Calculated properties

cubic LaAu₂Sn(110) (space group Fm3̄m), 5.1 Å slab by PBE -> density of states within about 0.2 eV of the Fermi level 0.806 states/eV per atom
WMo2 (space group Fmmm), (100) surface, 4.7 Å film by r²SCAN -> density of states within about 0.2 eV of the Fermi level 1.340 states/eV per atom
InGaSb2 (space group Cm), (010) surface, 8.5 Å film by PBEsol -> density of states within about 0.2 eV of the Fermi level 0.352 states/eV per atom
B2 nickel monoaluminide(110) (space group Pm3̄m), 8.2 Å slab by WC -> density of states within about 0.2 eV of the Fermi level 0.509 states/eV per atom